monoclinic HfO2 (P21/c), C on O's site, on the O site with 3 Hf neighbours at a mean 2.08 Å, net spin 0 μB at charge +2 and 1 μB at charge +1, in a metastable form at charge +2 / DFT-r2SCAN (remark: one charge is never the lowest (negative U); the spin is unsure; a lower electronic state was found; such energies were too low in their lab check) / vertical transition energy for radiative electron capture, initial charge state +2: 1.50 eV / vertical defect-to-conduction-band transition energy, initial charge +1: 3.84 eV